According to r2SCAN shifted to the HSE06 gap + spin-orbit coupling, Hg4BiS2Cl5 (P21) has a calculated absorption onset energy minus bandgap of 0.00 eV, an absorption threshold for vertical transitions at α = 10 μm⁻¹ of 3.54 eV, an α_dir(589 nm) of 0.00 per μm and a theoretical maximum power conversion efficiency of a 0.5 μm thick solar cell from direct absorption of 9.2 %.

At the r2SCAN+rVV10 level, C7H5F2NO2 (P212121) shows a density of states effective mass for electrons of 9.2 m0, an effective conduction band density of states (300 K) of 7e+20 per cm³, an energy separation between the two lowest conduction bands of 0.00 eV, a mh* of 18 m0, a hole density-of-states effective mass of 14 m0 and a hole effective density of states (Nv) at 300 K of 1.3e+21 per cm³.